Calculated properties

compound, space group, case, method, density of electronic states g(E) within roughly 0.2 eV on either side of the Fermi level [states/eV per atom], orientationally averaged unscreened plasma frequency [eV], ρ_0λ averaged over transport directions [10⁻¹⁶ Ω m²]
Pt2Cu, "C2/c, no. 15", on the lattice of Al2Cu, r²SCAN, 1.157, 4.657, 8.139